Simulation summary

self-supporting (110)-cut sheet of orthorhombic HfO₂ (polar space group Pmn2_1, No. 31) made up of 5 layers of cations, indexed in a 3.4 × 5.1 × 3.8 Å basis, double-sided HF adsorption, 1 per side per 47 Å² cell / PBEsol on r²SCAN+rVV10 geometries (remark: not checked against measurements; sensitive to the arrangement of H) / magnitude of the vacuum-level offset between the two faces 0.00 eV